crystal & space group & system & functional & result \\
\hline
IrGe & Pnma & at 12 GPa & SOGGA & average DOS within approximately ±0.2 eV of the Fermi level 0.476 states/eV per atom \\
CoAgAl5 & R3m & on the lattice of CoCuAl5 & PBEsol & average DOS within approximately ±0.2 eV of the Fermi level 0.435 states/eV per atom; spin polarization near the Fermi level -12.76 %; largest on-site spin moment 0.474 Bohr magnetons \\
monoclinic CrIr2 & Cm & - & r2SCAN & average DOS within approximately ±0.2 eV of the Fermi level 0.784 states/eV per atom \\
tetragonal Sr2Au3AlGe4 & P-4m2 & +0.8% uniaxial strain along [001] & WC & average DOS within approximately ±0.2 eV of the Fermi level 0.312 states/eV per atom \\